First-principles data

Ca2CrPO7 [Cm]
functional: HSE06
remark: doubtful
theoretical largest gap near E_F: 2.343 eV